Simulation summary

Crystal & Space group & Theory & Shear modulus [GPa] & Young's modulus [GPa] \\
\hline
O8Pt2SnZn2 & Pnnm & r2SCAN meta-GGA & 41 & 111 \\
BrI & Pnma & r2SCAN+D4 & 8 & 19 \\